First-principles data

Q: What does r2SCAN with independent particles and HSE06's gap give for MgTiRuSn in F4̄3m, no. 216?
A: The theoretical maximum solar cell efficiency for a film 30 nm thick is 18.7 %.

Q: What does r2SCAN with independent particles and HSE06's gap give for TiSn2O4 in P42/mbc?
A: The theoretical maximum solar cell efficiency for a film 30 nm thick is 4.2 %.

Task: estimate the r2SCAN with independent particles and HSE06's gap result for ilmenite-type TiSnO₃ in R3̄, no. 148.
Answer: theoretical maximum solar cell efficiency for a film 30 nm thick 1.6 %